Simulation summary

[r²SCAN ΔSCF on r²SCAN+rVV10 geometries] bare, unpassivated (110) InP, surface In atom (bonded to 3 P, and to N of the adsorbate; 0.3 Å below the adsorbate-free surface's top heavy atom) beside intact adsorbed SiMe3(NMe2), at a coverage of 0.68/nm² (remark: its lab check passed, but had no case like this; its calibration, in a metal, may not carry over): BE(In 3d5/2) relative to E_vac of the surface prior to adsorption (single-line experimental calibration) = 449.28 eV